Calculated properties

| Crystal | Space group | Case | Functional | Result |
|---|---|---|---|---|
| SrPdIn | Pnma | - | DFT (PBEsol) | modulus of rigidity (G) 25 GPa; E 65 GPa |
| La2Au5Ge3 | P4mm | (112) surface | r2SCAN meta-GGA | specific surface energy 0.9 J/m^2 |
| La2NF | R-3m | - | r2SCAN meta-GGA | ρ_calc 7.04 g/cm3; energy relative to competing phases 60 meV/atom; cohesive energy per atom 5.66 eV per atom; density of states at the Fermi level 0.31 per eV per atom |
| CaV2O6 | C2/m | - | HSE06 hybrid DFT | computed minimum vertical gap between the valence and conduction bands 4.53 eV |
| CaB2C2 | I4/mcm | - | HSE06 with spin-orbit coupling where it matters, over all directions | CBM effective mass 0.57 m_0 |
| CaHoV2O6 | Pc | - | r²SCAN+U | ρ_calc 6.12 g/cm3; energy relative to competing phases -3 meV/atom |
| La3IrCu5 | P-6m2 | - | r2SCAN meta-GGA | modulus of rigidity (G) 14 GPa; E 41 GPa |
| Sr7ZnAl12O24Se2 | R3m | (11-20) slab | r2SCAN meta-GGA | ionization energy 4.3 eV |
| Ca3Si4 | Immm | - | r2SCAN meta-GGA | Wulff-shape surface energy Σγ_hkl A_hkl/ΣA_hkl 0.618 J/m^2; Wulff area fraction of the main facet family 74 %; particle flatness (Wulff model) 1.02; crystal elongation from the Wulff construction 1.15; sphericity (Wulff construction) 0.88; nanoparticle formation energy (size 5 nm) -0.390 eV per atom |
| Ga14AlCrO24 | P1 | - | r2SCAN meta-GGA | modulus of rigidity (G) 82 GPa; E 215 GPa |
| Cd3SiO5 | P4/nmm | - | HSE06 hybrid DFT | net magnetic moment μ 0.0 Bohr magnetons per atom |
| CeVN2 | Pmmn | - | r2SCAN meta-GGA | ρ_calc 7.48 g/cm3; energy relative to competing phases 39 meV/atom; cohesive energy per atom 6.04 eV per atom; density of states at the Fermi level 0.60 per eV per atom |
| CuPtPSe2 | Cmc21 | - | r2SCAN meta-GGA | formation energy from the elements -0.4 eV per atom |
| MgV3O7 | Pnma | - | r²SCAN+U | computed minimum vertical gap between the valence and conduction bands 2.23 eV |
| In3GaO6 | R-3 | (21-31) surface | r2SCAN meta-GGA | ionization energy 6.2 eV |
| Ba2TmInSe5 | Cmc21 | - | r²SCAN+rVV10 | volume 29 A^3/atom |